First-principles data

With LAK, we obtain for B2 RuAl (remark: not checked against measurements) an areal ballistic conductance for transport normal to the (001) plane of 1.26 ×10¹⁵ S/m², an areal ballistic conductance for transport normal to the (110) plane of 1.36 ×10¹⁵ S/m², an areal ballistic conductance for transport normal to the (111) plane of 1.39 ×10¹⁵ S/m² and a direction-averaged specific Sharvin conductance of 1.34 ×10¹⁵ S/m².
Calculations on SiF2CH3* → SiFCH3* + F* on the Si-terminated tetragonal WSi2(112) surface with harmonic transition-state theory on optB88-vdW//rev-vdW-DF2 (remark: the same calculation in rev-vdW-DF2 missed its lab check on barriers; no saddle, as the path falls straight to the products) yield a base-10 logarithm of the forward reaction rate constant in s⁻¹ at 200 °C of 8.2, a base-10 logarithm of the forward reaction rate constant in s⁻¹ at 300 °C of 8.9, a base-10 logarithm of the forward reaction rate constant in s⁻¹ at 400 °C of 9.3 and a log10 of the reverse reaction rate per site in s⁻¹ at unit coverages and 300 °C of 8.2.
Calculations on CaNiN (P4_2/mmc) (r²SCAN geometry) with r2SCAN + Boltzmann transport with a constant relaxation time (remark: this method missed its lab check on Hall coefficients for a constant mean free path; a component's sign depends on the scattering that is assumed; so anisotropic that a polycrystal's value can lie far from the mean; numerically unsure, as it hardly conducts in one direction) yield an ordinary Hall coefficient R0 at 295 K in a weak field parallel to a (negative for electron-like carriers) of 3.57 ×10⁻¹⁰ m³/C, a weak-field ordinary Hall constant at 295 K for a c-axis field (positive if hole-like) of 0.132 ×10⁻¹⁰ m³/C and a 295 K ordinary Hall coeff. (low field, avg. over directions, − for electrons, + for holes) of 2.42 ×10⁻¹⁰ m³/C.
With transition-state theory on optB88-vdW//r2SCAN+rVV10, we obtain for bis(ethylcyclopentadienyl)ruthenium adsorbed on a full inhibitor layer of hexamethyldisilazane (bound by SiMe3(NHSiMe3) → Si2C6H18N* + ½ H2; 1.7 per nm²) on clean (100)-oriented TiN surface (lateral cell area: 1.78 nm²) (remark: not checked against measurements; its electronic state is in doubt; with estimated vibrations) an activation energy for molecular desorption from the Arrhenius equation at 250 °C of 1.13 eV, a decadic logarithm of the molecular desorption rate constant in s⁻¹ at 150 °C of 4.7, a decadic logarithm of the molecular desorption rate constant in s⁻¹ at 250 °C of 7.3 and a decadic logarithm of the molecular desorption rate constant in s⁻¹ at 350 °C of 9.1.
With ωB97M-V//ωB97X-D3(BJ), we obtain for gaseous ZnMe2(NCMe) (name: (acetonitrile)dimethylzinc) a contribution of carbon 2p atomic orbitals to the molecular orbital that loses an electron on vertical ionization of 87 %, a contribution of carbon 2s atomic orbitals to the molecular orbital that loses an electron on vertical ionization of 6 %, a hole-orbital weight outside the occupied free-atom shells (vertical ionization) of 5 % and an RMS radius of the orbital vacated by vertical ionization of 2.0 Å.
Calculations on a B-for-Al substitution in wurtzite AlN (lowest-energy configuration for each charge state) with HSE06 hybrid DFT (remark: not checked against measurements) yield a ΔEf (q = 0) at a hydrostatic volume change ΔV/V0 = -1.5% of -207 meV, a ΔEf (q = 0) at a hydrostatic volume change ΔV/V0 = +1.5% of 200 meV, a formation enthalpy change of the defect in charge state 0 with -2% equibiaxial strain in the (001) plane of -437 meV, a formation enthalpy change of the defect in charge state 0 with +2% equibiaxial strain in the (001) plane of 399 meV, a ΔE_form (-1% strain, uniaxial stress ∥ [100], q = 0, most stable orientation) of -75 meV and a ΔE_form (+1% strain, uniaxial stress ∥ [100], q = 0, most stable orientation) of 74 meV.
With r2SCAN+rVV10//rev-vdW-DF2, we obtain for Ti(N(CH3)2)2Cl2 adsorbed on Si-terminated C54-TiSi2(111) (remark: the same calculation in rev-vdW-DF2 missed its lab check) a ΔE_ads (negative for stable adsorption) of -1.84 eV and an E_f [Ti(s)/CH4(g)/NH3(g)/HCl(g)/H2(g) references] of -1.53 eV.
With DFT (PBEsol), we obtain for Zr3O (P6_322) (r²SCAN geometry) an a-axis ρ₀λ figure of merit in the constant-mean-free-path approximation of 32.4 ×10⁻¹⁶ Ω m², a ρ₀λ product along c (constant mean free path approximation) of 10.4 ×10⁻¹⁶ Ω m² and a product of bulk resistivity and electron mean free path ρ0λ (constant λ, conductivity averaged over directions) of 19.0 ×10⁻¹⁶ Ω m².
Calculations on C2H2* → 2 CH* on C-precovered Ir(111) (3.9 C/nm²) (simulation cell of 1.03 nm² in the surface plane) with harmonic transition-state theory on RPBE//rev-vdW-DF2 (remark: the search may have missed a lower arrangement of the layer; the barrier may be far too high, as the top wasn't joined to the reactant; no saddle, as the path falls straight to the products) yield a base-10 logarithm of the forward reaction rate constant in s⁻¹ at 200 °C of 4.4, a base-10 logarithm of the forward reaction rate constant in s⁻¹ at 300 °C of 5.9, a base-10 logarithm of the forward reaction rate constant in s⁻¹ at 400 °C of 6.9 and a log10 of the reverse reaction rate per site in s⁻¹ at unit coverages and 300 °C of 3.4.
With PBE0-D3(BJ)//ωB97X-D3(BJ), we obtain for dissociative electron capture by gaseous MoH2F2 to give MoH2F⁻ and atomic fluorine (remark: not checked against measurements; a ground state's spin is unsure) a thermochemical threshold at 0 K of 3.84 eV.
With r2SCAN+rVV10, we obtain for anatase TiO2 with 1 Ca for Ti and 1 O vacancy in 16 formula units (lowest arrangement found, stress-free, space group Pm) (remark: not checked against measurements; functionals give different space groups) an effective coordination number (ECoN) of Ca of 5.4, a maximum deviation of calcium from its ideal crystallographic position of 0.07 Å and a maximum deviation of oxygen from its ideal crystallographic position of 0.59 Å.
With r2SCAN meta-GGA, we obtain for an O atom (bonded to 1 Ga and 3 Zn; 3.75 Å from the defect) at an O vacancy (charge +2; the missing O was bonded to 1 In, 1 Ga and 2 Zn; nearest metals Zn at 2.1 Å, In at 2.2 Å, Zn at 2.3 Å, Ga at 2.6 Å and Ga at 3.6 Å) in amorphous InGaZnO4 (cooled at 3 K/ps) (remark: not checked against measurements; a learned potential made the glass; includes a lasting rearrangement of the glass; without the cell's charged background, about 0.2 eV higher per unit of positive charge; with the core hole its sign may differ) an O 1s binding energy shift without final-state effects, relative to the O average in the defect-free film of -0.05 eV and an initial-state O 1s core-level shift (CLS) from the same atom's binding energy in the pristine structure of -0.06 eV.
With ωB97X-D3(BJ), we obtain for the transition state of the gas-phase oxidative addition Rh(Me-amd)(CO)2 + H2 → RhH2(Me-amd)(CO)2 (singlet path; Me-amd: N,N'-dimethylacetamidinate) a hydrogen–hydrogen separation in the breaking bond of 1.00 Å, a Mayer bond index of the cleaving H–H bond of 0.47, a Rh-H distance (shorter forming bond) of 1.64 Å, a Rh-H Mayer bond order (shorter forming bond) of 0.53, a Rh-H distance (longer forming bond) of 1.67 Å and a Rh-H Mayer bond order (longer forming bond) of 0.51.
Calculations on a Fe-for-C substitution in 4H-SiC (P6_3mc) (4H, Fe_C(k), q = 0, relaxed to an off-site Fe_i–V_C-like geometry) with DFT (PBEsol) (remark: from a small supercell, whose images affect the defect strongly) yield an iron–silicon separation (3 closest Si atoms neighbouring Fe or its initial position) of 2.07 Å, a Fe–Si bond-stretching force constant k (3 closest Si among the neighbours of Fe and of its original site) of 14.6 eV/Å², a d(Fe–C) for the nearest C atom among the neighbours of Fe and of its original site of 2.20 Å, a Fe–C bond-stretching force constant (closest C atom among the neighbours of Fe and of its original site) of 4.1 eV/Å², an interatomic distance from Fe to each of its 2nd to 3rd nearest C among the neighbours of Fe and of its original site of 2.24 Å and a longitudinal force constant between Fe and each of the 2nd to 3rd nearest C atoms neighboring it or its starting site of 3.1 eV/Å².
Calculations on CsCl-type RhBe (single-crystalline, specularity parameter p = 0, average over crystal orientations) with r2SCAN + spin-orbit coupling + a Boltzmann size-effect model (remark: not checked against measurements; its bulk resistivity comes from a calculation that missed its lab check) yield a resistivity of a 5 nm wide square wire at 295 K of 17.4 uOhm cm, a resistivity of a 10 nm wide square wire at 295 K of 11.8 uOhm cm, a resistivity of a 20 nm wide square wire at 295 K of 9.05 uOhm cm and a resistivity of a 50 nm wide square wire at 295 K of 7.45 uOhm cm.
Calculations on N on O's site next to interstitial H in rutile SnO2 (P42/mnm) (charge +1, spin 1/2, about Cs symmetry, nucleus: H with 1 O at 0.98 Å, part of the defect, 3.05 Å from the atom with the most spin) with PBEsol on HSE06 geometries (remark: a lower, rearranged state exists) yield a ¹H isotropic hyperfine coupling constant of 0.66 MHz, a ¹H anisotropic hyperfine constant b (A∥ = a + 2b) of 2.27 MHz and a ∫(ρ↑ − ρ↓) dV over the atom's Voronoi cell of 0.000 electrons.
Calculations on the reaction Ru(CH2CHCHCH2)(PhEt)* → Ru(CH2CHCHCH2)* + PhEt* on Ru(0001) (PhEt: ethylbenzene) with rev-vdW-DF2 yield a Ru-C separation at the saddle point for the dissociating bond of 2.66 Å, a magnitude of the TS imaginary frequency with the slab atoms held fixed of 80 1/cm, a transition-state net Bader charge of the adsorbate of -0.32 e and a ΔE_ZPE‡ for the forward reaction of -0.01 eV.
Calculations on Al-doped Si3Ge (P-4m2, 6.25% of Ge sites substituted, 7.5×10²⁰ cm⁻³) (ordered alloy, periodically repeated neutral dopants, lattice constants fixed at the undoped r2SCAN values, no SOC) with r2SCAN meta-GGA (remark: not checked against measurements) yield a number of mobile holes per impurity atom of 1.
Calculations on a Mg atom (in C5H5Mg; bonded to 2 C, and to 3 N of the surface) of the adsorbed product of the step N-H* + MgCp2 → N-Mg(C5H5)* + CpH on β-Si3N4(0001) with 6.0 NH2 and 6.0 NH per nm² (coverage 0.67 per nm²) with PBEsol ΔSCF on r2SCAN+rVV10 geometries (remark: its lab check passed, but had no case like this; its calibration, in a metal, may not carry over; the product may have lower forms) yield a Mg 2p3/2 binding energy (referenced to the vacuum level of the adsorbate-free surface, calibrated to one measured line) of 53.79 eV.
Calculations on the reaction MoO2Br2(g) + 3 SiH3CH3(g) → MoSi2(s) + SiBr2(g) + 2 CO(g) + 15/2 H2(g) + CH3(g) with ωB97M-V with measured sublimation enthalpies and rev-vdW-DF2's formation energy of the solid (remark: this method missed its lab check) yield an enthalpy change of the reaction at 298 K of 3.30 eV.
Calculations on the gas-phase reaction SeH(SiMe3) → SeH + SiMe3 with ωB97M-V//PBE0-D3(BJ) yield an enthalpy of bond dissociation at 298 K of 345.9 kJ mol⁻¹, a ΔG (298 K, 1 bar) of 303 kJ mol⁻¹, a ΔG (500 K, 1 bar) of 274 kJ mol⁻¹ and a ΔG (700 K, 1 bar) of 245 kJ mol⁻¹.
With TASK on r2SCAN geometries, we obtain for F-43m InAs with [Ga_In] = 1.1×10²¹ cm⁻³ (6.25% of In sites) (ordered doping with neutral centers, lattice parameters constrained to undoped r2SCAN+rVV10 values, excluding spin-orbit coupling) (remark: not checked against measurements) an impurity potential seen by electrons 1.19 eV from EC at a crystal momentum transfer of 1.03 Å⁻¹ (rms matrix element × V_cell) of 25 eV Å³.
Calculations on a free-standing 1.18 nm thick (001) film of NbAs (I41md) (8 atomic layers, unlike faces with the top one Nb-terminated, with 8.3 F atoms/nm² adsorbed in an ordered layer on the top face, 300 K, current along the less conductive in-plane <100> axis) with PBEsol + non-self-consistent spin-orbit coupling on rescaled r2SCAN geometries (remark: not checked against measurements) yield a Sharvin conductance per unit width with EF shifted by -0.2 eV of 4.78 G₀/nm, a Sharvin conductance per unit width with EF shifted by -0.1 eV of 4.10 G₀/nm, a Sharvin conductance per unit width with EF shifted by +0.1 eV of 2.98 G₀/nm and a Sharvin conductance per unit width with EF shifted by +0.2 eV of 2.03 G₀/nm.
Calculations on the aqueous cleavage of the Si-C bond of Si(OH)3-CH2NH2 (a cluster model of a low-k film, as made or after a plasma) by HF (3 additional explicit H₂O, etchant at 1 mol L⁻¹, associative reaction path) with ωB97M-V/SMD//B3LYP-D4 (remark: this method missed its lab check) yield a Gibbs energy change ΔG for forming the prereaction complex from the separated reactants at 25 °C of -33.3 kJ mol⁻¹, a relative Gibbs energy of TS1 (Si-F formation, 25 °C, separated reactants taken as zero) of -8.2 kJ mol⁻¹, a ΔG(INT) vs. separated reactants (adduct, 25 °C) of -26.3 kJ mol⁻¹, a Gibbs free energy change ΔG on going from the separated reactants to the second TS (Si–C scission and hydrogen transfer) at 25 °C of 76.8 kJ mol⁻¹ and a Gibbs energy ΔG of the post-reactive complex relative to the reactants at infinite separation (25 °C) of -127.9 kJ mol⁻¹.